Calculated properties

r2SCAN+rVV10 predicts that a (10-1) slab of monoclinic ordered Hg0.5Cd0.5Te (Cm) (terminated by HgCdTe2 over HgCdTe2) has an averaged surface energy E_surf of 0.27 J m⁻² and a directionally averaged mean tensile surface stress f of 0.2 N/m.
r2SCAN with HSE06 band edges predicts that a native hydrogen interstitial (H_i) in hexagonal Ca(OH)Cl (P6_3mc) has a zero-phonon transition energy for hole capture by the q = -1 defect of 3.55 eV, a reorganisation energy λ for hole capture by a centre of charge -1 of 1.65 eV, an average phonon energy ⟨ħω⟩ for hole trapping at a defect of charge -1 of 54 meV, a HR factor S, lower limit (h⁺ capture, charge state -1) of 30.7, a classical energy barrier for hole capture by multiphonon emission at charge -1 of 0.55 eV and an emission peak energy for radiative hole capture in charge state -1 of 1.91 eV.
HSE gives Ge on Ga's site next to interstitial N in wurtzite GaN (P63mc) an E(2+/+) - E_VBM of 1.15 eV, an E_CBM - E(2+/+) of 2.05 eV, an E(+/0) - E_VBM of 1.81 eV and a donor ionization energy (+/0) of 1.39 eV.
r²SCAN gives a (110) slab of orthorhombic LiGe2N3 (Cmc2_1) (terminated by LiGeN over N) an E − E_VBM of occupied surface states of 0.11 eV, an offset of the empty surface band minimum below the bulk CBM of 0.34 eV and a mean of the two principal surface stresses (tension positive) of -0.8 N/m.
r2SCAN with HSE06 band edges predicts that oxygen-site chlorine (Cl_O) in rhombohedral LiNbO2 (R3m) (site 3a at 0 0 0.42) (remark: further charges may be stable) has a zero-phonon transition energy for hole capture by the q = 0 defect of 1.52 eV, a reorganisation energy λ for hole capture by a centre of charge 0 of 0.22 eV, an average phonon energy ⟨ħω⟩ for hole trapping at a defect of charge 0 of 57 meV, a HR factor S, lower limit (h⁺ capture, charge state 0) of 3.9, a classical energy barrier for hole capture by multiphonon emission at charge 0 of 1.91 eV and an emission peak energy for radiative hole capture in charge state 0 of 1.30 eV.
HSE predicts that a native tin interstitial (Sn_i) in cubic BaSnO3 (remark: further charges may be stable) has a zero-phonon transition energy for hole capture by the q = +3 defect of 1.58 eV, a reorganisation energy λ for hole capture by a centre of charge +3 of 1.08 eV, an average phonon energy ⟨ħω⟩ for hole trapping at a defect of charge +3 of 53 meV and a classical energy barrier for hole capture by multiphonon emission at charge +3 of 0.06 eV.
r²SCAN gives a (010) slab of orthorhombic Mg2SnGeN4 (Pmn2_1) (terminated by Mg2N2 over SnGeN, from the bulk band edges) an E_vac − E_CBM of 3.08 eV.
r²SCAN gives a (100) slab of B11 TiAg (terminated by half a layer of TiAg over TiAg) a surface energy per unit area of 1.85 J m⁻².
HSE gives the (211) surface of zinc-blende BeS (F-43m) (ending in half a plane of BeS over BeS, from the bulk band edges) an E_vac − E_CBM of 2.67 eV.
r2SCAN with HSE06 band edges predicts that oxygen-site fluorine (F_O) in orthorhombic La4SiO8 (Pnma) (site 8d at 0.0 0.51 0.26, in the growth that favours it most) has a formation energy (charge +1, Fermi level at VBM) of -3.60 eV, a formation energy (charge 0, Fermi level at VBM) of 1.29 eV and a formation energy (charge -1, Fermi level at VBM) of 6.51 eV.
r²SCAN predicts that the (101) surface of NdCoGe3 (I4mm) (ending in Ge over Ge and Co) has an E_vac − E_F of 4.76 eV.
r2SCAN+U predicts that a (100) slab of ferropseudobrookite (FeTi2O5) (terminated by half a layer of FeTi2O5 over FeTi2O5, from the bulk band edges) has an E_vac − E_VBM of 5.14 eV.
CCSD(T) embedded in RPA+ gives interstitial aluminum (Al_i) diffusion in zircon-type ZrSiO4 (charge state +3) (remark: this method missed its lab check) an E_mig for diffusion along [0 0 1] of 0.52 eV.
HSE gives MgWO4 (C2/c) a calculated single-layer band gap of 5.74 eV.
r²SCAN gives a (1-20) slab of triclinic Gd4Hf3O12 (P-1) (terminated by O over O, O and O) a surface energy per unit area of 1.07 J m⁻².
r²SCAN gives a magnesium–magnesium defect pair (Mg_Hf–Mg_Hf) in orthorhombic HfO2 (Pca2_1) (remark: the host may rearrange around Mg_Hf–Mg_Hf(0)) a metastable acceptor ionization energy (0/−) of 0.49 eV.
r²SCAN predicts that the (101) surface of CaFe2Si2 (I4/mmm) (ending in half a plane of Ca over Fe) has a Fe magnetic moment (topmost sites, within atomic spheres) of 2.44 μB.
In the lab, AgInP2O7 (P21/c) shows a density of 4.67 g/cm³ (monoclinic, single crystal, calculated from X-ray cell). r²SCAN predicts that monoclinic AgInP2O7 (P2_1/c) has an E above hull of 0.0 meV/atom, an E_coh per atom of 4.94 eV per atom and a calculated density of 4.62 g/cc.
HSE gives the (10-11) surface of hexagonal Na3P (P63/mmc) (ending in Na over 2 Na, from the bulk band edges) an E_vac − E_VBM of 2.82 eV.
r²SCAN predicts that a neutral aluminum-site vacancy (V_Al) in perovskite Sc3AlN (Al-rich) has a ΔE_f of 4.06 eV.
r²SCAN predicts that the (100) surface of Zr5Ge4 (P41212) (ending in Ge over half a plane of Zr and Ge) has an outward shift δz of outer Ge atoms with respect to mid-slab of 0.03 angstrom.
r²SCAN predicts that a (001) slab of orthorhombic PrRe4Si2 (Cmmm) (terminated by PrRe2 over Re2Si2) has an E_vac − E_F of 3.89 eV.
r²SCAN predicts that a self-trapped hole (STH) in laurionite-type Pb(OH)I has a polaron self-trapping energy of 0.36 eV, an E_t − E_v of 1.34 eV, a strain energy of the distorted lattice of 0.98 eV and a migration barrier of 0.11 eV.
r²SCAN gives a (100) slab of tetragonal ordered Cd0.2Zn0.8Se (I-4m2) (terminated by CdZn4Se5 over CdZn4Se5, from the bulk band edges) an E_vac − E_CBM of 4.32 eV.